Calculations on the aqueous conversion of [Sr(SO4)(H2O)7] (dodecahedral, singlet, ligand bound by 1 sulfuryl O) to [Sr(SO4)(H2O)5] (pentagonal bipyramidal, singlet, ligand bound by 2 sulfuryl O) (balanced by liquid water; ligand, in any protonation state: sulfate) with PBE0-D3(BJ)/SMD//B3LYP-D4 with no outer waters (remark: not checked against measurements) yield a standard Gibbs energy change (ΔG°, 25 °C) of 1.5 kJ/mol. Calculations on the aqueous conversion of [Bi(H2O2)(OH)(H2O)4]²⁺ (distorted pentagonal pyramidal, singlet, ligand bound by 1 OH, protonated at O and coordinated O) to [Bi(HO2)(H2O)5]²⁺ (pentagonal pyramidal, singlet, ligand bound by 1 O, protonated at O) (balanced by liquid water; ligand, in any protonation state: peroxide) with ωB97M-V/SMD//B3LYP-D4 with no outer waters (remark: not checked against measurements) yield a standard Gibbs energy change (ΔG°, 25 °C) of 1.2 kJ/mol. With LC-ωPBE-D3(BJ)/SMD//B3LYP-D4 with no outer waters, we obtain for the aqueous conversion of [Mn(NH3)6]³⁺ (octahedral, quintet) to [Mn(NH3)6]³⁺ (octahedral, triplet) (remark: not checked against measurements) a standard Gibbs energy change (ΔG°, 25 °C) of 16.7 kJ/mol. Calculations on the aqueous conversion of [As(C6H4O2)(OH)] (trigonal pyramidal, singlet, ligand bound by 2 phenolic O) to [As(C6H5O2)(OH)2] (trigonal pyramidal, singlet, ligand bound by 1 phenolic O, protonated at phenolic O) (balanced by liquid water; ligand, in any protonation state: catecholate) with LC-ωPBE-D3(BJ)/SMD//B3LYP-D4 with no outer waters (remark: not checked against measurements) yield a standard Gibbs energy change (ΔG°, 25 °C) of 24.6 kJ/mol.